LuInP2O8 (space group I-4m2) by DFT-PBEsol (remark: doubtful) -> hole mass (harmonic mean over directions) 2.859 m_e
cubic lithium hexafluoroniobate (LiNbF6) (space group #225) by DFT-PBEsol (remark: doubtful) -> hole mass (harmonic mean over directions) 3.729 m_e